First-principles data

| formula | system | functional | remark | result |
|---|---|---|---|---|
| amorphous ternary oxide containing indium and zinc in a mole ratio of 1 to 1 | In atom (neighbours O at 2.05, 2.06, 2.09, 2.22 and 2.36 Å; nearest metal Zn at 3.21 Å), defect-free quenched configuration #4 | r2SCAN ΔSCF | not checked against measurements; a learned potential made the glass | E<sub>B</sub>(In 3d) − ⟨E<sub>B</sub>(In 3d, defect-free film)⟩ 0.31 eV |
| MoF<sub>6</sub>* dissociation to MoF<sub>5</sub>* + F* on Si/Mo(110) with 10.7 Si atoms/nm² | cell cross-section 1.12 nm^2 | harmonic transition-state theory on optB88-vdW//rev-vdW-DF2 | the same calculation in rev-vdW-DF2 missed its lab check on clean surfaces' barriers; the surface itself rearranges; only an estimate, as no saddle converged; may be too fast, as any rise to the separated fragments isn't counted; further bonds break past the saddle | 200 °C forward rate constant, log10(k/s⁻¹) 11.6; 300 °C forward rate constant, log10(k/s⁻¹) 11.8; 400 °C forward rate constant, log10(k/s⁻¹) 12.0; common logarithm of the reaction probability per molecule striking the surface from the gas at 300 °C 0.0 |
| O-vacancy defect in an a-In-Zn-O film composition of In:Zn = 1:5 (atomic) | S1 (150-atom structural model) | HSE06 | a learned potential made the glass; not checked against measurements; the RPA puts such levels lower in energy; corrected for the glass's own relaxation | +2/0 transition level depth below the conduction band edge, from the global-minimum site of each charge state -0.17 eV |
| baddeleyite-type hafnium oxide | H in an interstitial position neighboring an Al atom occupying a Hf lattice site, overall spin moment 1 μB when the defect charge is +1, 0 μB when it is 0 | HSE06 | the same atoms are lower as another defect; such energies were too low in their lab check | vertical emission energy for radiative electron capture at charge state +1 3.97 eV |
| F_O in amorphous In-Zn oxide (In:Zn = 5:1) | charge -1, as a fluoride ion, with two electrons trapped near it, with F bonded to Zn at 2.12 Å, In at 2.15 Å, In at 2.65 Å | r2SCAN | a learned potential made the glass; the ion has left its site, so it's more like an interstitial near a neutral vacancy; in a larger cell the conduction band may take its electrons | highest local vibrational mode frequency of the defect (harmonic, frozen host) 366 cm⁻¹; atoms-in-molecules (AIM) charge on that fluorine atom -0.80 e |
| the reaction cyclo[C(CHCH2)CHCHCHCH]* + O* → cyclo[C(CHCH)CHCHCHCH]* + OH* on Ir(111) | - | rev-vdW-DF2 | - | length of the breaking C-H bond in the transition state 1.45 Å; forming H-O bond distance at the TS 1.19 Å; magnitude of the TS imaginary frequency with the slab atoms held fixed 1449 cm⁻¹; net charge on the adsorbate at the saddle point (Bader partitioning) -0.84 e; zero-point vibrational energy correction to the forward reaction barrier -0.18 eV |
| Al(001)/P4mm-BaTiO<sub>3</sub>(001)/Al(001) junction in short circuit | 17 cation planes thick, ending in BaO, fcc Al strained to fit the film, abrupt single-domain model | PBEsol with a finer k-mesh on r2SCAN+rVV10 geometries | the same calculation in r2SCAN+rVV10 missed its lab check; an electrode reconstructed; sensitive to spin; carriers spilled into the film in r2SCAN+rVV10, so barriers and fields reflect a pinned band edge, not the interface; rough, as the potential in the film isn't linear; includes any change in the interface's bonding | electron barrier with polarization pointing away from the electrode minus that with it pointing toward the electrode 0.04 eV |
| the reaction CH2CHCH2* → CH2CCH2* + H* on Si-terminated IrSi(011) (axes b < a < c) | - | rev-vdW-DF2 | not checked against measurements | energy of reaction with all species adsorbed separately 0.58 eV |